Calculated properties

[GGA-PBEsol] Ga3ZnHf3 [C2/m, monoclinic], germanium substitutional on gallium (GeGa) (next to 1 Ga, 5 Hf and 3 Zn), on 1 of 18 sublattice sites: substitutional energy = -0.1 eV
[SOGGA] In3RuY [Pm-3m, cubic], cobalt substitutional on ruthenium (CoRu), on 1 of 6 sublattice sites (remark: doubtful: it includes the strain energy of another functional's geometry): substitutional energy = 0.4 eV
[GGA-PBEsol] ordered CoGe0.2Si0.8 [P4/m, tetragonal], (110) face, 9.1 Å thick: WF = 4.7 eV
[HSE] ZrNb2Mo2, (001) film, about 9 Å thick (on the ordered crystal's own axes), with W for the outermost Mo: density of states within about 0.2 eV of the Fermi energy = 0.904 states/eV per atom
[vdW-DF2] C14 TiCr2 [P63/mmc] (remark: doubtful: it includes the strain energy of another functional's geometry): formation energy per atom = -0.1 eV atom⁻¹
[r2SCAN+rVV10] As3Se4 [R-3m, rhombohedral], 2D sheet, thickness of 2 layers (remark: doubtful): cleaving energy = 0.3 J/m²
[PET-OMAD-S (machine-learned potential)] PdBa2PH [P21/m, monoclinic], (100) face, 13.0 Å thick: E_surf = 0.2 J/m²
[r²SCAN] Y4SiGeS2 [I-4m2, tetragonal], (100) face, 5.6 Å thick: E_surf = 0.8 J/m²
[HISS] YAgS2, (001) film, about 12 Å thick (on the ordered crystal's own axes): theoretical band gap E_g = 3.2 eV
[HSEsol] In2Pd4Ca, (100)-oriented film, thickness ≈ 12 Å, indices referred to the ordered cell, Ba substituted for the outermost Ca: WF = 3.3 eV
[GGA-PBEsol] Zn3Mo2O9 [P21/m], As substituting for Mo (site 2 of 2), 1 in 4: total magnetization of the cell = 0.995 Bohr magnetons, max. atomic spin moment m_s = 0.162 Bohr magnetons
[HSE06+D3(BJ)] TaHfTe [P4/nmm, tetragonal]: atomic volume = 21 Å³/atom